First-principles data

A7 P [R-3m] by r2SCAN+rVV10 → product of resistivity and electron mean free path along the least favourable axis 49.0 ×10⁻¹⁶ Ω m²
intermetallic Ca$_3$PdAu [P2$_1$/c, no. 14] by r2SCAN meta-GGA → product of resistivity and electron mean free path along the least favourable axis 36.8 ×10⁻¹⁶ Ω m²
intermetallic CaPtZn$_2$ [Pnma, no. 62] by r2SCAN meta-GGA → product of resistivity and electron mean free path along the least favourable axis 26.1 ×10⁻¹⁶ Ω m²
europium gallium germanide (Eu$_3$Ga$_4$Ge$_6$) [C2/m, no. 12] by r2SCAN meta-GGA → product of resistivity and electron mean free path along the least favourable axis 225 ×10⁻¹⁶ Ω m², transport spin polarisation -13 %
LaScMgGe2 [I-4m2] by r2SCAN meta-GGA → product of resistivity and electron mean free path along the least favourable axis 44.3 ×10⁻¹⁶ Ω m²
magnesium manganese cobalt carbide (MgMnCo$_2$C) [P4/mmm, no. 123] by r2SCAN meta-GGA → product of resistivity and electron mean free path along the least favourable axis 21.7 ×10⁻¹⁶ Ω m²
niobium indium boride (Nb$_2$InB) [P6$_3$/mmc, no. 194] by r2SCAN meta-GGA → product of resistivity and electron mean free path along the least favourable axis 29.0 ×10⁻¹⁶ Ω m²
ordered Ba$_{0.5}$Sr$_{0.5}$RhN [P$\bar{4}$m2, no. 115] by r2SCAN meta-GGA → product of resistivity and electron mean free path along the least favourable axis 128 ×10⁻¹⁶ Ω m²
intermetallic Sm$_2$PdGa$_{12}$ [P4/nbm, no. 125] by r2SCAN meta-GGA → product of resistivity and electron mean free path along the least favourable axis 50.0 ×10⁻¹⁶ Ω m²
Sc$_2$GeP [Cmcm, no. 63] by r2SCAN meta-GGA → product of resistivity and electron mean free path along the least favourable axis 53.1 ×10⁻¹⁶ Ω m²
intermetallic MnAgAu$_4$Al$_2$ [R$\bar{3}$m, no. 166] by r2SCAN meta-GGA → product of resistivity and electron mean free path along the least favourable axis 17.5 ×10⁻¹⁶ Ω m²
Zr5MoRh4 [P4/mmm] by r2SCAN meta-GGA → product of resistivity and electron mean free path along the least favourable axis 28.4 ×10⁻¹⁶ Ω m²